Calculated properties

## niobium vanadium silicide (Nb2V3Si) (P63/mmc, hexagonal)
r2SCAN results
phonon-limited resistivity at 300 K along the most conductive direction (r2SCAN): 39.52 μΩ cm
resistivity anisotropy ρ_max/ρ_min (r2SCAN): 1.96
ρph(77 K) from Ziman's formula with r2SCAN: 7.69 μΩ cm
temperature coefficient of the phonon-limited resistivity at 300 K in r2SCAN: 0.375 % per K
τ_Drude (300 K, r2SCAN): 6.5 fs
r2SCAN plasma frequency: 3.58 eV